CsRb3KNaAs2 (P3m1) by HSE06 → mixing energy relative to Rb4KNaAs2 and Cs4KNaAs2 in the P-6m2 structure 2.833 meV per atom
In8P7As (Pmmm), neutral As_In defect (site 3 of 4), 32-atom supercell, referenced to the pure elements by PBEsol → E_form 0.30 eV
WPd12Sn3 (P4/mmm), Pt_Pd defect (site 3 of 5), x_Pt = 4.17% by HSE06 → density of states N(E) averaged over approximately EF ± 0.4 eV 0.396 states/eV per atom
ZrNb3C3 (R3m) by r2SCAN → density of states N(E) averaged over approximately EF ± 0.4 eV 0.520 states/eV per atom